With rMS-RPBEl, we obtain for L10 AuCu [P4/mmm] (ε = +2% along [100], all other strain components zero) (remark: doubtful) an energy relative to the unstrained structure of 3.042 meV/atom.

Calculations on Hf3TiN3 [R3m] with r²SCAN+D3(BJ)-ATM yield an electronic density of states near the Fermi level (within about 0.2 eV) of 0.644 states/eV per atom.